Calculations on AgMgGaSe3 (Cm) with r²SCAN yield a heat of formation of -0.82 eV per atom. With r²SCAN, we obtain for ordered MgTe0.25Se0.5S0.25 (I-42m) a mass density of 3.19 g cm⁻³ and a cohesive energy (E_coh) of 3.53 eV per atom. Calculations on Ac3SiTe2 (103) (Fddd) with r2SCAN+rVV10 yield a WF of 2.81 eV. Calculations on Hg2Cd3SeS4 (Imm2) with r²SCAN yield a mass density of 5.97 g cm⁻³, a decomposition energy ΔEd (compound minus competing phases) of 23 meV/atom and a cohesive energy (E_coh) of 2.41 eV per atom. Calculations on Zn2Co3Ge2 (01-15) (R-3m) with r²SCAN yield a WF of 4.38 eV. With r²SCAN, we obtain for the (010) surface of SrMgF4 (Cmc21) a VBM depth below vacuum of 8.45 eV. With r2SCANh, we obtain for NbCa2O4 (Pbam) a heat of formation of -3.10 eV per atom. With r2SCAN+rVV10, we obtain for La4Se2Br3 (P-3m1) a calculated band gap of 0.00 eV.